First-principles data

DFT (r2SCAN) predicts that MoSb2 [C2/m] has a magnetization M of 0.0 μB/atom.
DFT (r2SCAN) predicts that RaBaCu4O4 [I-4m2] has a magnetization M of 0.0 μB/atom.
DFT (r2SCAN) gives PbCl2 [Fm-3m] a magnetization M of 0.0 μB/atom.
DFT (r2SCAN) gives ZrRb2O3 [Cmc21] a magnetization M of 0.0 μB/atom.
DFT (r2SCAN) predicts that Be3Ga7AlI16 [P1] has a magnetization M of 0.0 μB/atom.
r2SCAN+rVV10 gives ZrBr4 [Pca21] a magnetization M of 0.0 μB/atom.
r2SCAN+rVV10 gives ScKAsF [P4/mmm] a magnetization M of 0.0 μB/atom.
DFT (r2SCAN) predicts that Na3PO4 [P-421c] has a magnetization M of 0.0 μB/atom.
r2SCAN+rVV10 predicts that stannite GaZn2CuSe4 [I-42m] has a magnetization M of 0.0 μB/atom.
DFT (r2SCAN) gives ZrSiS [P4/nmm] a magnetization M of 0.0 μB/atom.
DFT (r2SCAN) predicts that Rh4P5Te3 [R3] has a magnetization M of 0.0 μB/atom.
r2SCAN+rVV10 predicts that RhAgRb2Cl6 [P-3m1] has a magnetization M of 0.0 μB/atom.
r2SCAN+D3 gives La2BrClF4 [R3m] a magnetization M of 0.0 μB/atom.
DFT (r2SCAN) gives Al2MgO4 [R-3m] a magnetization M of 0.0 μB/atom.
DFT (r2SCAN) predicts that Ni2HfSi2 [I4/mmm] has a magnetization M of 0.0 μB/atom.
DFT (r2SCAN) gives Ba4Bi2Sb2O11 [Pm] a magnetization M of 0.0 μB/atom.
DFT (r2SCAN) gives BaNa2RbH5 [Amm2] a magnetization M of 0.0 μB/atom.
DFT-PBE gives RhAc [Cmcm] a magnetization M of 0.0 μB/atom.
r2SCAN+rVV10 predicts that ZnBiO2Cl [P21/m] has a magnetization M of 0.0 μB/atom.
vdW-DF-cx gives BiNaGe2Cl14 [P-31c] a magnetization M of 0.0 μB/atom.
rev-vdW-DF2 predicts that α-ZnCl2 has a magnetization M of 0.0 μB/atom.
DFT (r2SCAN) gives ZnMg3Na4H12 [P-1] a magnetization M of 0.0 μB/atom.
r2SCAN+rVV10 gives HfPbO4 [P2/c] a magnetization M of 0.0 μB/atom.
DFT-PBE predicts that CrB-type VB has a magnetization M of 0.0 μB/atom.
DFT (r2SCAN) gives CaCu5Sb [P21/m] a magnetization M of 0.0 μB/atom.
DFT (r2SCAN) gives spinel Sc2ZnO4 a magnetization M of 0.0 μB/atom.
DFT (r2SCAN) predicts that Bi2GeTe4 [R-3m] has a magnetization M of 0.0 μB/atom.
DFT (r2SCAN) predicts that KNiIn4 [Cmcm] has a magnetization M of 0.0 μB/atom.
r2SCAN+D4 predicts that HfLu2O4I2 [P-3m1] has a magnetization M of 0.0 μB/atom.
r2SCAN+rVV10 predicts that BiAuY [F-43m] has a magnetization M of 0.0 μB/atom.
r2SCAN+rVV10 gives HfPdS4 [P-3m1] a magnetization M of 0.0 μB/atom.
BEEF-vdW gives Hf5Ge3Si [P63/mcm] a magnetization M of 0.0 μB/atom.